Computed values

With LDA, we obtain for a neutral Fe vacancy in MgFePO5 [P1] (32-atom cell) a theoretical widest gap near the Fermi level of 0.604 eV and a theoretical gap between filled and empty levels of 0.604 eV.